compound, case, method, remark, result
gas-phase dissociative ionization e⁻ + HfI(NMe2) → Hf(NMe2) + I⁺ + 2 e⁻, -, r²SCAN-D4//ωB97X-D3(BJ), "not checked against measurements; includes a large, rough spin-orbit shift", "Eth (thermochemical, 0 K) 14.18 eV"
gaseous SnHBr2⁺, "singlet, cation of: dibromohydridotin", ωB97X-D3(BJ), -, Hirshfeld partial charge on tin 0.80 e; Hirshfeld partial charge on hydrogen 0.04 e; Hirshfeld charge q(Br) per atom 0.08 e